Crystal  Space group  Functional  Lowest zone-center optical phonon frequency (negative if imaginary) [cm-1]
TiMoPt3Co3  P-4m2  MACE-MPA-0 (machine-learned potential)  101.5